Calculated properties

regular O atom near the interface of SiO2 on 4H-SiC(1-100), 1.2 Å into the amorphous SiO2 from interface 2, total charge +1, reaction: H in a bond of the channel → H on the interface's O
functional: r2SCAN
remark: one path at one site in one model; only H's modes are counted; not checked against measurements
zero-point energy correction to the forward activation energy, with hydrogen: -0.127 eV
ZPE correction to the forward barrier (D): -0.090 eV
ZPE(transition state) − ZPE(final state) for hydrogen: -0.139 eV
zero-point correction to the reverse barrier with deuterium: -0.098 eV
zero-point vibrational energy (ZPVE) correction to the energy of reaction, with H: 0.012 eV
ZPE correction to the reaction energy (D): 0.009 eV

Ga1 N1, complex of a gallium-site vacancy and oxygen incorporated on the nitrogen sublattice (V_{Ga}–O_{N}), net spin 2 μB at charge 0 and 1 μB at charge -1
functional: r2SCAN
remark: the spin is unsure
generalised configuration coordinate offset ΔQ between the 0 and -1 charge states: 1.35 amu^½ Å
maximum ionic displacement between the 0 and -1 charge states: 0.07 Å

a-SiOC with 9% C and no H, with a single Rh interstitial, Fermi level at mid-gap
functional: PBEsol on r²SCAN geometries
remark: not checked against measurements; the glass is a bond-switching model
most stable charge state: 0.00 e

reaction ZrCpCl3* + Al(CH3)3* → Al(CH3)3Cl* + ZrCpCl2* on Al-terminated D023-ZrAl3(110)
functional: optB88-vdW//rev-vdW-DF2
remark: the same calculation in rev-vdW-DF2 missed its lab check; only an estimate, as no saddle converged
activation barrier from reactants adsorbed at infinite separation: 0.58 eV

gas-phase ligand exchange Ir(cod)Cp + Al(CH3)3 → Ir(CH3)(cod) + Al(CH3)2Cp, cod: 1,5-cyclooctadiene
functional: ωB97X-D3(BJ)
S(TS) − S(separated reactants) at 298 K and 1 bar on the singlet spin surface: -209.6 J/(mol K)
vibrational zero-point component of Δ‡H on the singlet PES referenced to the separated reactants: 9.1 kJ/mol

amorphous In-Zn oxide (In:Zn = 1:3), O atom (bonded to 1 In and 2 Zn; 2.79 Å from the defect) at an O vacancy (charge 0; the missing O was bonded to 2 In and 2 Zn; nearest metals In at 1.5 Å, In at 2.0 Å, Zn at 2.5 Å, Zn at 2.9 Å and Zn at 3.0 Å)
functional: r2SCAN
remark: such values missed their lab check; a learned potential made the glass; includes a lasting rearrangement of the glass
¹⁷O quadrupole coupling C_Q (eQV_zz/h): 3.48 MHz
η (EFG): 0.79

Al1 N1, complex of a nitrogen-site vacancy and boron incorporated on the aluminum sublattice (V_{N}–B_{Al}), net spin 1 μB at charge 0 and 0 μB at charge -1
functional: r2SCAN
remark: a lower electronic state was found; one vibration describes it poorly; such values missed their lab check
dimensionless Huang–Rhys coupling constant S for the defect relaxing in charge state 0 from its charge -1 geometry: 25
ħΩ (charge 0, 0/-1 configuration coordinate): 68 meV
dimensionless Huang–Rhys coupling constant S for the defect relaxing in charge state -1 from its charge 0 geometry: 24
ħΩ (charge -1, 0/-1 configuration coordinate): 50 meV
emission bandwidth at 0 K for hole capture by a center of charge -1: 0.49 eV

ZnSnO3 in the amorphous state, reaction Zn-O + H2 → Zn-H + H-O of one molecule with one Zn-O bond, at one 2.07 Å bond picked as typical, with the attacked Zn bonded to 4 O, and the leaving O to 3 Zn and 1 Sn at angles of 80°, 109° and 125° to the bond
functional: r²SCAN+rVV10
remark: a learned potential made the glass; reducing the cations instead may be far more favourable
computed Γ-point band gap of the product supercell: 1.12 eV

(101) face of α-cristobalite (SiO2) bearing 4.9 single silanols (≡Si–OH) per square nanometre, reaction O-H* + SiMe3(NHSiMe3) + H2O → O-SiMe3* + SiMe3(NH2) + H2O (first ligand exchange), 1.63 nm² cell
functional: HSE06-D3(BJ)//r²SCAN+rVV10
remark: not checked against measurements
coadsorption energy of both molecules in the pre-reaction state, negative when bound: -1.62 eV
energy of reaction ΔEr (reactants and products both separated): -0.79 eV
reaction energy at the best site found, after byproduct desorption and relative to the separated reactants: -0.88 eV
energy of reaction with all products still adsorbed, relative to the isolated reactants: -2.39 eV
E_des (both gaseous products): 1.59 eV

hydrogen-covered (11-20) surface of 4H-SiC, neutral Ga atom on Si's site, 1.07 nm² cell
functional: HSE06-D3(BJ)//r²SCAN+rVV10
remark: r2SCAN+rVV10 missed its lab check; its electronic state is in doubt
energy change on moving the atom from the fifth atomic layer to the outermost layer, negative if favourable: -0.05 eV
segregation energy from the fifth atomic layer to the second atomic layer (negative if favourable): 0.05 eV
segregation energy to the third atomic layer referenced to the fifth, negative if favourable: -0.02 eV
segregation energy from the fifth atomic layer to the fourth atomic layer (negative if favourable): 0.00 eV
segregation energy from the fifth atomic layer to the top atomic layer, with that site's H gone to the gas as ½ H2 (negative if favourable): -1.32 eV

Pt at an W site in a-Ru46W28N26, mean over sites
functional: r2SCAN
remark: not checked against measurements; a learned potential made the glass; only 2 sites gave a value
substitutional formation energy referenced to bulk Pt and bulk W: 1.28 eV

aqueous etching of the Hf-O bond in a Hf(OH)3-OY(OH)2(H2O) cluster modelling doped or mixed HfO2 by anionic HF2⁻, 3 further explicit waters, etchant at 1 mol/L, a path on which the metal first binds the new group
functional: ωB97M-V/SMD//B3LYP-D4
remark: this method missed its lab check; includes the metal's uptake of water; the metal may hold too few waters; forms with a further bridge, which can be much lower, were left out
G_rel of the reactant complex (RC) at 25 °C, with the infinitely separated reactants set to zero: -111.4 kJ/mol
relative free energy of TS2 at 25 °C (Hf-F bond formation, separated reactants taken as zero): -113.3 kJ/mol
free energy of intermediate 2, with the bond unbroken and a new non-aqua ligand on the metal centre, relative to the isolated reactants at 25 °C: -185.7 kJ/mol
G(TS3, Hf-O breaking) − ΣG(isolated reactants) at 25 °C: -115.7 kJ/mol

AlClI2* → AlClI* + I* on Al/Cu-terminated η2-CuAl(001) (axes b < c < a)
functional: harmonic transition-state theory on optB88-vdW//rev-vdW-DF2
remark: the same calculation in rev-vdW-DF2 missed its lab check on barriers
log10(kf/s⁻¹) at 200 °C: 9.0
log10(kf/s⁻¹) at 300 °C: 9.6
log10(kf/s⁻¹) at 400 °C: 10.1
log10 of the reverse rate coefficient in s⁻¹ per surface site at 300 °C, for unit coverages of the reacting species: 9.6
log10 γ at 300 °C, γ = reaction probability per gas-surface collision: 0.0

a Ga vacancy near the interface of HfO2 on GaN(0001), 3.5 Å into the GaN from interface 1, the Ga face, (0001), of GaN against HfO2, at a site bonded to 4 N
functional: HSE06
remark: one site in one model; a metastable level; includes a wider rearrangement of the stack; a broken-symmetry spin state; this method missed its lab check; includes rebonding
vertical CTL from q = +1 to q = 0 with respect to the GaN VBM: 3.42 eV
reorganization energy in the final charge state, q = +1 → 0: 1.60 eV
mass-weighted structural difference between the equilibrium geometries in charge states +1 and 0: 26.4 amu^½ Å

OH/NH-terminated β-Si3N4(0001) with 6.0 OH nm⁻² and 6.0 NH nm⁻², Hf atom (in C12H33HfN4; bonded to 4 N, and to O of the surface) of reacted Hf(NEtMe)4 (turned into C12H33HfN4 (with H from the slab, on O)), coverage 0.67 per nm²
functional: r²SCAN ΔSCF on r²SCAN+rVV10 geometries
remark: its lab check passed, but had no case like this; the surface is metastable, as it has a lower form; its calibration, in a metal, may not carry over; other products may be lower; less sure for a transition metal in a compound
EB(Hf 4f7/2) (adsorbate-free surface E_vac = 0, calibrated to one experimental line): 21.37 eV

O1 Zn1, rhenium incorporated on the zinc sublattice (Re_{Zn}), net spin 1 μB at charge +4 and 2 μB at charge +3
functional: r²SCAN + one-dimensional multiphonon theory with HSE06 coupling
remark: an unsure charge correction; one charge would lose its carrier to a band; from an extrapolated curve; other routes probably dominate; such values missed their lab check badly, and real capture can be far faster
direct non-radiative multiphonon capture cross-section for electrons at 300 K, defect initially in charge state +4: 2.1e-18 cm²

substitutional zinc (Zn_Hf) near the interface in an amorphous HfO2-on-In3GaZn2O8 stack, both layers amorphous, 2.5 Å into the amorphous HfO2 from interface 2, at a site bonded to 7 O
functional: HSE06
remark: one site in one model; a metastable level; includes a wider rearrangement of the stack; involves a charge at which the stack's own anions bond to each other; this method missed its lab check; includes rebonding
mass-weighted structural difference between the equilibrium geometries in charge states 0 and -1: 12.7 amu^½ Å

Ge vacancy near the SiO2/Si0.75Ge0.25(110) interface (Si0.75Ge0.25 strained to Si), 2.8 Å into the Si0.75Ge0.25 from interface 1, at a site bonded to 4 Si
functional: r2SCAN
remark: one site in one model; one charge is only metastable; a nearby site is lower; a lower state of another sort isn't counted; the same calculation in HSE06 missed its lab check
-1/-2 trap level above the Si0.75Ge0.25 valence band edge: 0.65 eV

cubic Ru1 Si1 (space group Pm-3m, cubic), Re solute, rich limits set by the pure elements or spontaneous vacancies, ignoring other compounds
functional: RPBE on r²SCAN geometries
remark: the same calculation in r2SCAN missed its lab check
equilibrium activation energy for diffusion by the Ru vacancy mechanism, relative to its most stable site (Ru-rich limit): 5.26 eV
equilibrium activation energy Q for diffusion via Ru vacancies in the Si-rich limit, measured from its lowest-energy site: 4.79 eV

bare m-HfO2(-111) surface, etch step *HfF + HF(g) → *HfF-F + H (on 1 O), where F is shared with Hf (HF splitting its H-F bond; once the site has reacted with 1 HF), 1.31 nm² cell
functional: HSE06-D3(BJ)//r²SCAN+rVV10
remark: not checked against measurements
initial-state adsorption energy E_ads (negative values indicate binding): -1.13 eV
reaction energy from the separated reactants to the product: -1.33 eV

H transfer to the surface (Ni(CH2CHCH2)2* → Ni(CH2CHCH2)(CH2CHCH)* + H*) on the Si-terminated NiSi2(111) slab with a preadsorbed Cl layer of 7.8 atoms nm⁻², 1.15 nm² cell
functional: harmonic transition-state theory on r²SCAN+rVV10//rev-vdW-DF2
remark: the same calculation in rev-vdW-DF2 missed its lab check on clean surfaces' barriers; the surface itself rearranges; the layer rearranges into a higher form than its reference, and a lower one may exist; may be too fast, as any rise to the separated fragments isn't counted
log10 of the reactive sticking probability at 300 °C, assuming no blocking by the layer: -18.0

hexagonal Al3 Ir1 (space group P63/mmc, hexagonal), Na3As-type structure, in shear on (01-10) along [2-1-10], other stresses relaxed
functional: PBEsol
true stress in shear at 1.4% strain: 0.37 GPa
true stress in shear at 3.5% strain: 1.08 GPa
true stress in shear at 7% strain: 2.61 GPa
true stress in shear at 10.5% strain: 3.90 GPa
true stress in shear at 14% strain: 5.71 GPa
true stress in shear at 17.5% strain: 7.59 GPa

Ni2Al3 (space group P-3m1), Ti on Ni's site
functional: r2SCAN
Ti Bader charge: 0.85 e
local magnetic moment on Ti: 0 μB
V_rel: 13.3 Å^3
closest Ti-Al contact: 2.50 Å
closest Ti-Ni contact: 2.60 Å

amorphous InGaZnO4 with 6.9×10¹⁴ OH/cm², reaction O-SiCl3* + H2O → O-SiCl2(OH)* + HCl (co-reactant's ligand exchange; following O-H* + SiCl4 → O-SiCl3* + HCl; the grafted Si is bonded to one O of the surface), 1.16 nm² cell
functional: transition-state theory on HSE06-D3(BJ)//r²SCAN+rVV10
remark: r2SCAN+rVV10 missed its lab check on barriers; a lower path may exist; one patch of a glass that a learned potential made
log10 of the rate constant in s⁻¹ from the adsorbed state at 300 °C: 0.2
log10 of the rate constant in s⁻¹ from the adsorbed state at 400 °C: 2.0